Simulation summary

formula	symmetry	method	K$_{0}$ [GPa]
tetragonal CuMgCdInTe$_{4}$	I$\bar{4}$	r2SCAN+rVV10	46
ZnAl2SnN4	Pc	r2SCAN	181